Calculated properties

* Mg2ZnO3 in Cmc21: LDA (remark: doubtful: it includes the strain energy of another functional's geometry) alloy formation enthalpy from the P63mc parent compounds ZnO and MgO -5.594 meV atom⁻¹